Computed values

optPBE-vdW gives a neutral S vacancy defect (next to 6 Sc) in Sc2ZrS3 in P6_3/mmc, no. 194 (36-atom supercell, elemental reference states) (remark: doubtful: it includes the strain energy of another functional's geometry) an E_f of 4.0 eV.

r²SCAN gives the (11-20) surface plane of Au3Ag2In in P-6m2, no. 187 (t_film = 5.9 Å) (remark: doubtful) a density of states within about 0.2 eV of the Fermi energy of 0.265 states/eV per atom.